Computed values

the breaking of the In-Sb bond in a cluster model of InSb, In(OH)2(H2O)-SbH2, on reaction with HBr in the aqueous phase (3 further explicit waters, etchant at 1 mol/L, its parts already together, direct path with no adduct) was studied in PBE0-D3(BJ)/SMD//B3LYP-D4 (remark: this method missed its lab check; includes the metal's uptake of water; the metal may hold too few waters), where its ΔG of the reactant complex vs. separated reactants (25 °C) equals -56.5 kJ mol⁻¹, its ΔG‡ of the first step (H transfer) measured from the separated reactants at 25 °C equals 56.2 kJ mol⁻¹, its Gibbs free energy of the intermediate (bond intact, no new ligand other than water on the metal) relative to the separated reactants at 25 °C equals 42.4 kJ mol⁻¹, its Gibbs energy of the second transition state relative to the separated reactants (In-Br forms and In-Sb breaks, 25 °C) equals 63.2 kJ/mol and its Gibbs free energy of the product complex relative to the separated reactants at 25 °C equals 6.9 kJ mol⁻¹.
the aqueous cleavage of the Ge-H bond of GeH(GeH3)2-H (a cluster model of germanium) by HF with HCl (3 further explicit waters, etchant at 1 mol/L, its parts already together, direct path with no adduct) was studied in LC-ωPBE-D3(BJ)/SMD//B3LYP-D4 (remark: this method missed its lab check), where its ΔG of the reactant complex vs. separated reactants (25 °C) equals 29.8 kJ mol⁻¹, its Gibbs free energy of activation for Ge–F bond formation, Ge–H bond cleavage and 3 H transfers at 25 °C relative to the separated reactants equals 126.5 kJ mol⁻¹ and its Gibbs free energy of the product complex relative to the separated reactants at 25 °C equals 22.6 kJ mol⁻¹.
Within r2SCAN-D4/SMD//B3LYP-D4, Si–H bond breaking by F⁻ attack on Si(GeH3)2(SiH3)-H in water (cluster model for SiGe) (3 further explicit waters, etchant at 1 mol/L, associative path) (remark: this method missed its lab check) is found to have a ΔG of the reactant complex vs. separated reactants (25 °C) of 35.4 kJ mol⁻¹, a G_rel of the 1st TS (forming Si–F bond, 25 °C, zero at separated reactants) of 55.5 kJ mol⁻¹, a ΔG(separated reactants → intermediate adduct) at 25 °C of 50.2 kJ mol⁻¹, a relative Gibbs energy of TS2 (Si-H cleavage and H transfer, 25 °C, separated reactants = 0) of 113.4 kJ mol⁻¹ and a Gibbs free energy of the product complex relative to the separated reactants at 25 °C of -8.6 kJ mol⁻¹.
the aqueous cleavage of the Y-O bond of YF2(H2O)-OY(OH)2(H2O) (a cluster model of Y2O3) by H2O2 (keeping its O-O bond) (3 further explicit waters, etchant at 1 mol/L, a path on which the metal first binds the new group) was studied in LC-ωPBE-D3(BJ)/SMD//B3LYP-D4 (remark: this method missed its lab check; includes the metal's uptake of water; the metal may hold too few waters; forms with a further bridge, which can be much lower, were left out), where its ΔG of the reactant complex vs. separated reactants (25 °C) equals -50.7 kJ mol⁻¹, its ΔG_TS1 referenced to the separate reactants (Y–O bond making and H transfer, T = 25 °C) equals -40.0 kJ mol⁻¹, its G(intermediate) − G(separated reactants) at 25 °C (bond intact, new non-aqua ligand on the metal) equals -81.1 kJ mol⁻¹, its Gibbs energy of the second transition state relative to the separated reactants (Y-O forms and Y-O breaks, 25 °C) equals -44.1 kJ/mol and its Gibbs free energy of the product complex relative to the separated reactants at 25 °C equals -43.0 kJ mol⁻¹.
the aqueous cleavage of the Si-O bond of Si(OH)-O at a bridgehead of the cage Si(OSiH2O)3SiH (a cluster model of SiO2) by HF with H3O⁺ (3 further explicit waters, etchant at 1 mol/L, its parts already together, associative path) was studied in ωB97M-V/SMD//B3LYP-D4 (remark: this method missed its lab check), where its ΔG of the reactant complex vs. separated reactants (25 °C) equals 34.5 kJ mol⁻¹, its ΔG_TS1 referenced to the separate reactants (Si–F bond making and H transfer, T = 25 °C) equals 69.9 kJ mol⁻¹, its ΔG(separated reactants → intermediate adduct) at 25 °C equals 52.4 kJ mol⁻¹, its ΔG(separated reactants → TS2) for Si–O bond cleavage with transfer of hydrogen at 25 °C equals 53.0 kJ mol⁻¹ and its Gibbs free energy of the product complex relative to the separated reactants at 25 °C equals 5.3 kJ mol⁻¹.
Within ωB97M-V/SMD//B3LYP-D4, the breaking of the Si-N bond by OH⁻(aq) in SiN_x modeled as the cluster Si(NH2)(OH)2-NH2 (3 further explicit waters, etchant at 1 mol/L, associative path) (remark: this method missed its lab check) is found to have a ΔG of the reactant complex vs. separated reactants (25 °C) of 2.3 kJ mol⁻¹, a ΔG_TS1 referenced to the separate reactants (Si–O bond making and H transfer, T = 25 °C) of 48.0 kJ mol⁻¹, a free energy of intermediate 1 (adduct) at 25 °C with respect to the separated reactants of 24.2 kJ mol⁻¹, a Gibbs free energy of the second transition state (H transfer) relative to the separated reactants at 25 °C of 35.9 kJ mol⁻¹, a second-intermediate free energy referenced to the free reactants (adduct, 25 °C) of 10.2 kJ mol⁻¹ and a ΔG(separated reactants → H-transfer TS3) at 25 °C of 17.6 kJ mol⁻¹.
Within PBE0-D3(BJ)/SMD//B3LYP-D4, the aqueous reaction Si(NH2)3-OSiH3 + H3O⁺ (acid hydrolysis of the Si-O bond, silicon oxynitride cluster model) (3 further explicit waters, etchant at 1 mol/L, associative path) (remark: this method missed its lab check) is found to have a ΔG of the reactant complex vs. separated reactants (25 °C) of -25.8 kJ mol⁻¹, a G_rel of the 1st TS (forming Si–O bond, 25 °C, zero at separated reactants) of 0.9 kJ mol⁻¹, a free energy of intermediate 1 (adduct) at 25 °C with respect to the separated reactants of -26.9 kJ mol⁻¹, a Gibbs free energy change from the isolated reactants to the second transition state (involving 3 H transfers) at 25 °C of -8.9 kJ mol⁻¹, a second-intermediate free energy referenced to the free reactants (adduct, 25 °C) of -82.1 kJ mol⁻¹ and a ΔG‡(TS3) relative to separated reactants (Si–O formation + 2 H transfers, 25 °C) of -18.5 kJ mol⁻¹.
Within ωB97M-V/C-PCM//B3LYP-D4, the aqueous cleavage of the Si-O bond of Si(OH)3-OSi(OH)3 (a cluster model of SiO2) by H2PO4⁻ (3 further explicit waters, etchant at 1 mol/L, associative path) (remark: this method missed its lab check) is found to have a ΔG of the reactant complex vs. separated reactants (25 °C) of -21.4 kJ mol⁻¹, a G_rel of the 1st TS (forming Si–O bond, 25 °C, zero at separated reactants) of 35.6 kJ mol⁻¹, a ΔG(separated reactants → intermediate adduct) at 25 °C of 18.4 kJ mol⁻¹, a ΔG(separated reactants → TS2) for Si–O bond cleavage with transfer of hydrogen at 25 °C of 46.5 kJ mol⁻¹ and a Gibbs free energy of the product complex relative to the separated reactants at 25 °C of -12.1 kJ mol⁻¹.
Within LC-ωPBE-D3(BJ)/SMD//B3LYP-D4, the aqueous cleavage of the Si-O bond of Si(OH)3-OB(OH)3⁻ (a cluster model of borosilicate glass) by HF2⁻ (3 further explicit waters, etchant at 1 mol/L, associative path) (remark: this method missed its lab check; continuum solvation is poor at so high a charge) is found to have a ΔG of the reactant complex vs. separated reactants (25 °C) of 11.6 kJ mol⁻¹, a G_rel of the 1st TS (forming Si–F bond, 25 °C, zero at separated reactants) of 63.9 kJ mol⁻¹, a ΔG(separated reactants → intermediate adduct) at 25 °C of 54.0 kJ mol⁻¹, a free energy of the second transition state (Si–O bond breaking and 2 hydrogen transfers) with respect to the isolated reactants at 25 °C of 58.7 kJ mol⁻¹ and a Gibbs free energy of the product complex relative to the separated reactants at 25 °C of 13.8 kJ mol⁻¹.
Within LC-ωPBE-D3(BJ)/SMD//B3LYP-D4, the breaking of the Ga-N bond in a cluster model of GaN, GaCl2(H2O)-NH2, on reaction with HCl in the aqueous phase (3 further explicit waters, etchant at 1 mol/L, its parts already together, a path on which the metal first binds the new group) (remark: this method missed its lab check; includes the metal's uptake of water; the metal may hold too few waters) is found to have a ΔG of the reactant complex vs. separated reactants (25 °C) of -7.6 kJ mol⁻¹, a G_rel of the 1st TS (forming Ga–Cl bond, 25 °C, zero at separated reactants) of 20.6 kJ mol⁻¹, a G(intermediate) − G(separated reactants) at 25 °C (bond intact, new non-aqua ligand on the metal) of -13.0 kJ mol⁻¹, a ΔG(separated reactants → TS2) for Ga–N bond cleavage with transfer of hydrogen at 25 °C of 41.3 kJ mol⁻¹ and a Gibbs free energy of the product complex relative to the separated reactants at 25 °C of -29.3 kJ mol⁻¹.
Within PBE0-D3(BJ)/SMD//B3LYP-D4, the aqueous-phase oxidation of SiH2(OH)-Ge(SiH3)3 (a cluster representing SiGe) at the Si-Ge bond by the HO2⁻ ion (3 further explicit waters, etchant at 1 mol/L, multistep oxidation) (remark: this method missed its lab check) is found to have a ΔG of the reactant complex vs. separated reactants (25 °C) of -14.3 kJ mol⁻¹, a G_rel of the 1st TS (forming Si–O bond, 25 °C, zero at separated reactants) of 27.0 kJ mol⁻¹, a ΔG(separated reactants → intermediate adduct) at 25 °C of -11.1 kJ mol⁻¹, a G_rel of TS2 (Ge–O formation, Si–Ge and O–O scission, H-transfer, 25 °C, zero at isolated reactants) of 1.7 kJ mol⁻¹ and a Gibbs free energy of the product complex relative to the separated reactants at 25 °C of -421.3 kJ mol⁻¹.
the aqueous cleavage of the Si-N bond of Si(NH2)3-N(SiH3)2 (a cluster model of silicon nitride) by water (helped by NH4⁺) (3 further explicit waters, etchant at 1 mol/L, associative path) was studied in r2SCAN-D4/SMD//B3LYP-D4 (remark: this method missed its lab check), where its ΔG of the reactant complex vs. separated reactants (25 °C) equals 9.0 kJ mol⁻¹, its ΔG_TS1 referenced to the separate reactants (Si–O bond making and H transfer, T = 25 °C) equals 39.4 kJ mol⁻¹, its free energy of intermediate 1 (adduct) at 25 °C with respect to the separated reactants equals -9.3 kJ mol⁻¹, its Gibbs free energy of the second transition state (H transfer) relative to the separated reactants at 25 °C equals -11.8 kJ mol⁻¹, its second-intermediate free energy referenced to the free reactants (adduct, 25 °C) equals -36.8 kJ mol⁻¹ and its ΔG‡ for Si-O bond formation via TS3 measured from the separated reactants at 25 °C equals 13.5 kJ mol⁻¹.
Within r2SCAN-D4/SMD//B3LYP-D4, the aqueous cleavage of the Si-Cl bond of SiCl(OH)2-Cl by acid hydrolysis with H3O⁺ (3 further explicit waters, etchant at 1 mol/L, associative path) (remark: this method missed its lab check; probably too high, as the hydronium must stay beside the bond) is found to have a ΔG of the reactant complex vs. separated reactants (25 °C) of 27.4 kJ mol⁻¹, a G_rel of the 1st TS (forming Si–O bond, 25 °C, zero at separated reactants) of 68.1 kJ mol⁻¹, a ΔG(separated reactants → intermediate adduct) at 25 °C of 54.5 kJ mol⁻¹, a ΔG(separated reactants → TS2) for Si–Cl bond cleavage with transfer of hydrogen at 25 °C of 53.3 kJ mol⁻¹ and a Gibbs free energy of the product complex relative to the separated reactants at 25 °C of 18.7 kJ mol⁻¹.
the aqueous cleavage of the Si-H bond of Si(GeH3)F2-H (a cluster model of SiGe) by water (3 further explicit waters, in pure water, associative path) was studied in r2SCAN-D4/SMD//B3LYP-D4 (remark: this method missed its lab check), where its ΔG of the reactant complex vs. separated reactants (25 °C) equals 18.8 kJ mol⁻¹, its Gibbs activation energy ΔG‡ of TS1 measured from the separate reactants (2 H transfers with formation of the Si-O bond, 25 °C) equals 35.7 kJ mol⁻¹, its ΔG(separated reactants → intermediate adduct) at 25 °C equals 20.0 kJ mol⁻¹, its relative Gibbs energy of TS2 (Si-H cleavage and H transfer, 25 °C, separated reactants = 0) equals 41.2 kJ mol⁻¹ and its Gibbs free energy of the product complex relative to the separated reactants at 25 °C equals -91.0 kJ mol⁻¹.
the breaking of the Mo-O bond in a cluster model of MoO3, MoO2(OH)-OMoO2OH, on reaction with H2SO4 in the aqueous phase (3 further explicit waters, etchant at 1 mol/L, its parts already together, a path on which the metal first binds the new group) was studied in LC-ωPBE-D3(BJ)/SMD//B3LYP-D4 (remark: this method missed its lab check; includes the metal's uptake of water; the metal may hold too few waters; forms with a further bridge, which can be much lower, were left out), where its ΔG of the reactant complex vs. separated reactants (25 °C) equals 18.1 kJ mol⁻¹, its G_rel of the 1st TS (forming Mo–O bond, 25 °C, zero at separated reactants) equals 40.6 kJ mol⁻¹, its G(intermediate) − G(separated reactants) at 25 °C (bond intact, new non-aqua ligand on the metal) equals -6.8 kJ mol⁻¹ and its Gibbs free energy of the product complex relative to the separated reactants at 25 °C equals 38.7 kJ mol⁻¹.
Within ωB97M-V/C-PCM//B3LYP-D4, the aqueous Si(OH)3-CH2CH2SiH3 + OH⁻ reaction (Si-C bond broken, SiC or SiCO cluster model) (3 further explicit waters, etchant at 1 mol/L, associative path) (remark: this method missed its lab check) is found to have a ΔG of the reactant complex vs. separated reactants (25 °C) of -14.5 kJ mol⁻¹, a G_rel of the 1st TS (forming Si–O bond, 25 °C, zero at separated reactants) of 47.4 kJ mol⁻¹, a ΔG(separated reactants → intermediate adduct) at 25 °C of 29.2 kJ mol⁻¹, a Gibbs free energy change ΔG on going from the separated reactants to the second TS (Si–C scission and hydrogen transfer) at 25 °C of 121.2 kJ mol⁻¹ and a Gibbs free energy of the product complex relative to the separated reactants at 25 °C of -103.9 kJ mol⁻¹.
the aqueous cleavage of the Si-Si bond of Si(OH)3-SiH2BH3⁻ (a cluster model of boron-doped silicon) by HF (3 further explicit waters, etchant at 1 mol/L, associative path) was studied in r2SCAN-D4/SMD//B3LYP-D4 (remark: this method missed its lab check), where its ΔG of the reactant complex vs. separated reactants (25 °C) equals 11.7 kJ mol⁻¹, its G_rel of the 1st TS (forming Si–F bond, 25 °C, zero at separated reactants) equals 84.9 kJ mol⁻¹, its ΔG(separated reactants → intermediate adduct) at 25 °C equals 56.5 kJ mol⁻¹, its relative Gibbs energy of TS2 at 25 °C (Si-Si bond cleavage and 2 H transfers, separated reactants = 0) equals 159.3 kJ mol⁻¹ and its Gibbs free energy of the product complex relative to the separated reactants at 25 °C equals -120.1 kJ mol⁻¹.
Within ωB97M-V/C-PCM//B3LYP-D4, the aqueous cleavage of the Si-Cl bond of SiH3-Cl by acid hydrolysis with H3O⁺ (3 further explicit waters, etchant at 1 mol/L, associative path) (remark: this method missed its lab check; probably too high, as the hydronium must stay beside the bond) is found to have a ΔG of the reactant complex vs. separated reactants (25 °C) of 35.7 kJ mol⁻¹, a ΔG(separated reactants → intermediate adduct) at 25 °C of 60.5 kJ mol⁻¹, a ΔG(separated reactants → TS2) for Si–Cl bond cleavage with transfer of hydrogen at 25 °C of 74.3 kJ mol⁻¹ and a Gibbs free energy of the product complex relative to the separated reactants at 25 °C of 59.5 kJ mol⁻¹.
the wet-etch step in which HF in water breaks the Ge-O bond of Ge(OH)3-OSiH3 (cluster model of the oxide formed on SiGe) (3 further explicit waters, etchant at 1 mol/L, associative path) was studied in ωB97M-V/SMD//B3LYP-D4 (remark: this method missed its lab check), where its ΔG of the reactant complex vs. separated reactants (25 °C) equals 22.9 kJ mol⁻¹, its Gibbs activation energy ΔG‡ of TS1 measured from the separate reactants (2 H transfers with formation of the Ge-F bond, 25 °C) equals 34.7 kJ mol⁻¹, its free energy of intermediate 1 (adduct) at 25 °C with respect to the separated reactants equals 20.5 kJ mol⁻¹, its second-intermediate free energy referenced to the free reactants (adduct, 25 °C) equals 20.5 kJ mol⁻¹, its Gibbs free energy change from the isolated reactants to transition state 3 (germanium–oxygen bond scission) at 25 °C equals 27.2 kJ mol⁻¹ and its Gibbs free energy of the product complex relative to the separated reactants at 25 °C equals 23.7 kJ mol⁻¹.
Si–O bond cleavage in Si(OH)3-OSiH3 (a cluster model of SiO2) by F⁻ in aqueous solution (6 further explicit waters, etchant at 1 mol/L, associative path) was studied in PBE0-D3(BJ)/SMD//B3LYP-D4 (remark: this method missed its lab check), where its ΔG of the reactant complex vs. separated reactants (25 °C) equals -5.0 kJ mol⁻¹, its G_rel of the 1st TS (forming Si–F bond, 25 °C, zero at separated reactants) equals 36.9 kJ mol⁻¹, its ΔG(separated reactants → intermediate adduct) at 25 °C equals 17.2 kJ mol⁻¹, its G_rel(TS2) at 25 °C (Si–O bond rupture, isolated reactants = 0) equals 56.8 kJ mol⁻¹ and its Gibbs free energy of the product complex relative to the separated reactants at 25 °C equals 12.4 kJ mol⁻¹.
the aqueous Ge–Si oxidation reaction between H2SO5 and the GeH2(SiH3)–SiH3 molecular cluster model of SiGe (3 further explicit waters, etchant at 1 mol/L, its parts already together, one-step oxidation) was studied in PBE0-D3(BJ)/SMD//B3LYP-D4 (remark: this method missed its lab check), where its ΔG of the reactant complex vs. separated reactants (25 °C) equals 30.3 kJ mol⁻¹, its Gibbs energy of the transition state relative to the separated reactants (Ge-O forms, Si-O forms, Ge-Si breaks, O-O breaks and 2 H transfers, 25 °C) equals 108.9 kJ/mol and its Gibbs free energy of the product complex relative to the separated reactants at 25 °C equals -401.8 kJ mol⁻¹.
Within ωB97M-V/SMD//B3LYP-D4, the aqueous cleavage of the Ge-O bond of GeCl3-OGeH3 (a cluster model of GeO2) by HF2⁻ (3 further explicit waters, etchant at 1 mol/L, associative path) (remark: this method missed its lab check) is found to have a ΔG of the reactant complex vs. separated reactants (25 °C) of 31.0 kJ mol⁻¹, a free energy of intermediate 1 (adduct) at 25 °C with respect to the separated reactants of 0.4 kJ mol⁻¹, a G(TS2) − G(separated reactants) for the Ge–O bond-forming and H-transfer step at 25 °C of 17.1 kJ mol⁻¹, a second-intermediate free energy referenced to the free reactants (adduct, 25 °C) of -5.6 kJ mol⁻¹, a G_rel of the 3rd TS (2 H transfers, T = 25 °C, separated reactants as reference) of 4.5 kJ mol⁻¹ and a Gibbs energy of the third reaction intermediate (adduct) minus the summed Gibbs energies of the individual reactants at 25 °C of -5.7 kJ mol⁻¹.
Within ωB97M-V/SMD//B3LYP-D4, Ge–O bond cleavage in GeCl(OH)2-OGeH3 (a cluster model of GeO2) by F⁻ in aqueous solution (3 further explicit waters, etchant at 1 mol/L, associative path) (remark: this method missed its lab check) is found to have a ΔG of the reactant complex vs. separated reactants (25 °C) of 17.3 kJ mol⁻¹, a G_rel of the 1st TS (forming Ge–F bond, 25 °C, zero at separated reactants) of 23.0 kJ mol⁻¹, a free energy of intermediate 1 (adduct) at 25 °C with respect to the separated reactants of -10.3 kJ mol⁻¹, a free energy of the second transition state (formation of the Ge–O bond) relative to the isolated reactants at 25 °C of 27.0 kJ mol⁻¹, a second-intermediate free energy referenced to the free reactants (adduct, 25 °C) of 16.9 kJ mol⁻¹ and a G_rel of the 3rd TS (2 H transfers, T = 25 °C, separated reactants as reference) of 52.3 kJ mol⁻¹.
Within ωB97M-V/SMD//B3LYP-D4, Ge–H bond cleavage in the germanium cluster model GeH(GeH3)2-H by HF2⁻ in aqueous solution (2 further explicit waters, etchant at 1 mol/L, direct path with no adduct) (remark: this method missed its lab check) is found to have a ΔG of the reactant complex vs. separated reactants (25 °C) of 29.0 kJ mol⁻¹, a Gibbs energy of activation Δ‡G from separated reactants (germanium–fluorine bond formation, germanium–hydrogen bond cleavage and hydrogen transfer, T = 25 °C) of 133.0 kJ mol⁻¹ and a Gibbs free energy of the product complex relative to the separated reactants at 25 °C of 16.0 kJ mol⁻¹.
the aqueous cleavage of the Si-Cl bond of Si(OSiH3)3-Cl (a cluster model of SiO2 with leftover Cl) by water (helped by HF) (3 further explicit waters, etchant at 1 mol/L, associative path) was studied in PBE0-D3(BJ)/SMD//B3LYP-D4 (remark: this method missed its lab check), where its ΔG of the reactant complex vs. separated reactants (25 °C) equals 34.2 kJ mol⁻¹, its G_rel of the 1st TS (forming Si–O bond, 25 °C, zero at separated reactants) equals 62.6 kJ mol⁻¹, its ΔG(separated reactants → intermediate adduct) at 25 °C equals 54.1 kJ mol⁻¹ and its Gibbs free energy of the product complex relative to the separated reactants at 25 °C equals -5.5 kJ mol⁻¹.
Within DLPNO-CCSD(T)/CBS//B3LYP-D4 plus ωB97M-V/SMD solvation, the aqueous cleavage of the B-O bond of [B(OH)F2-OSiH3]⁻ (a cluster model of borosilicate glass) by HF (3 further explicit waters, etchant at 1 mol/L, dissociative path) (remark: this method missed its lab check) is found to have a ΔG of the reactant complex vs. separated reactants (25 °C) of 15.5 kJ mol⁻¹, a Gibbs energy of the first transition state relative to the separated reactants (B-O breaks and H transfer, 25 °C) of 73.4 kJ/mol, a G(intermediate) − G(separated reactants) at 25 °C (bond cleaved, no new bond in its place) of 67.3 kJ mol⁻¹ and a Gibbs free energy of the product complex relative to the separated reactants at 25 °C of 0.8 kJ mol⁻¹.
the aqueous Si(OH)3-CH2SiH3 + HF2⁻ reaction (Si-C bond broken, SiC or SiCO cluster model) (3 further explicit waters, etchant at 1 mol/L, associative path) was studied in ωB97M-V/SMD//B3LYP-D4 (remark: this method missed its lab check), where its ΔG of the reactant complex vs. separated reactants (25 °C) equals 19.7 kJ mol⁻¹, its G_rel of the 1st TS (forming Si–F bond, 25 °C, zero at separated reactants) equals 58.5 kJ mol⁻¹, its ΔG(separated reactants → intermediate adduct) at 25 °C equals 35.4 kJ mol⁻¹, its Gibbs free energy of TS2 (Si–C bond cleavage with 3 H transfers) relative to the separated reactants at 25 °C equals 142.9 kJ mol⁻¹ and its Gibbs free energy of the product complex relative to the separated reactants at 25 °C equals -84.4 kJ mol⁻¹.
Si-C bond scission in Si(OH)3-CH3 (low-k SiCOH cluster model) by aqueous F⁻ in the presence of NH4⁺ (3 further explicit waters, etchant at 1 mol/L, its parts already together, associative path) was studied in ωB97M-V/SMD//B3LYP-D4 (remark: this method missed its lab check), where its ΔG of the reactant complex vs. separated reactants (25 °C) equals 13.2 kJ mol⁻¹, its G_rel of the 1st TS (forming Si–F bond, 25 °C, zero at separated reactants) equals 53.3 kJ mol⁻¹, its ΔG(separated reactants → intermediate adduct) at 25 °C equals 39.9 kJ mol⁻¹, its Gibbs free energy change ΔG on going from the separated reactants to the second TS (Si–C scission and hydrogen transfer) at 25 °C equals 164.0 kJ mol⁻¹ and its Gibbs free energy of the product complex relative to the separated reactants at 25 °C equals -66.4 kJ mol⁻¹.
the rupture of the Si–F bond in Si(OH)3-F by hydrolysis in aqueous medium with HF as promoter (3 further explicit waters, etchant at 1 mol/L, associative path) was studied in PBE0-D3(BJ)/SMD//B3LYP-D4 (remark: this method missed its lab check), where its ΔG of the reactant complex vs. separated reactants (25 °C) equals 13.4 kJ mol⁻¹, its Gibbs activation energy ΔG‡ of TS1 measured from the separate reactants (3 H transfers with formation of the Si-O bond, 25 °C) equals 54.9 kJ mol⁻¹, its ΔG(separated reactants → intermediate adduct) at 25 °C equals 49.5 kJ mol⁻¹, its ΔG(separated reactants → TS2) for Si–F bond cleavage with transfer of hydrogen at 25 °C equals 75.0 kJ mol⁻¹ and its Gibbs free energy of the product complex relative to the separated reactants at 25 °C equals 32.2 kJ mol⁻¹.
neutral Si–N hydrolysis of Si(NHSiH3)(NH2)2-NH2 (Si3N4 cluster model) in water (3 further explicit waters, in pure water, associative path) was studied in ωB97M-V/C-PCM//B3LYP-D4 (remark: this method missed its lab check), where its ΔG of the reactant complex vs. separated reactants (25 °C) equals 21.6 kJ mol⁻¹, its G_rel of the 1st TS (forming Si–O bond, 25 °C, zero at separated reactants) equals 81.0 kJ mol⁻¹, its free energy of intermediate 1 (adduct) at 25 °C with respect to the separated reactants equals 4.3 kJ mol⁻¹, its Gibbs free energy of the second transition state (H transfer) relative to the separated reactants at 25 °C equals 26.9 kJ mol⁻¹, its second-intermediate free energy referenced to the free reactants (adduct, 25 °C) equals 11.2 kJ mol⁻¹ and its Gibbs energy of the third reaction intermediate (adduct) minus the summed Gibbs energies of the individual reactants at 25 °C equals -2.4 kJ mol⁻¹.
the breaking of the Si-N bond in a cluster model of SiCN, Si(OH)3-N(CH3)2, on reaction with H3PO4 in the aqueous phase (3 further explicit waters, etchant at 1 mol/L, associative path) was studied in r2SCAN-D4/SMD//B3LYP-D4 (remark: this method missed its lab check), where its ΔG of the reactant complex vs. separated reactants (25 °C) equals -40.9 kJ mol⁻¹, its G_rel of the 1st TS (forming Si–O bond, 25 °C, zero at separated reactants) equals -21.9 kJ mol⁻¹, its ΔG(separated reactants → intermediate adduct) at 25 °C equals -46.7 kJ mol⁻¹, its G_rel(TS2) at 25 °C (Si–N bond rupture, isolated reactants = 0) equals -19.4 kJ mol⁻¹ and its Gibbs free energy of the product complex relative to the separated reactants at 25 °C equals -111.8 kJ mol⁻¹.
the aqueous cleavage of the Si-O bond of Si(OH)3-OAl(OH)3⁻ (a cluster model of a silicate of Al) by OH⁻ (3 further explicit waters, etchant at 1 mol/L, associative path) was studied in ωB97M-V/SMD//B3LYP-D4 (remark: this method missed its lab check; continuum solvation is poor at so high a charge; includes the metal's uptake of water; the metal may hold too few waters; forms with a further bridge, which can be much lower, were left out), where its ΔG of the reactant complex vs. separated reactants (25 °C) equals 2.3 kJ mol⁻¹, its G_rel of the 1st TS (forming Si–O bond, 25 °C, zero at separated reactants) equals 56.3 kJ mol⁻¹, its free energy of intermediate 1 (adduct) at 25 °C with respect to the separated reactants equals 44.0 kJ mol⁻¹, its second-intermediate free energy referenced to the free reactants (adduct, 25 °C) equals 74.5 kJ mol⁻¹ and its Gibbs free energy of the product complex relative to the separated reactants at 25 °C equals 17.9 kJ mol⁻¹.